Calculated properties

When the reaction Si-H + NH3 → Si-NH2 + H2 of one molecule with one Si-H bond in a-SiCN:H with 39 at.% H (modeled as Si36N22C28H54) (for the bond with the lowest-energy transition state found) is calculated with r²SCAN+rVV10 (remark: barely checked against measurements; the glass is a bond-switching model; probably about 0.2 eV too low, to judge by coupled cluster on molecules), the E_act with respect to the molecule's most favorable state next to the bond is 1.24 eV.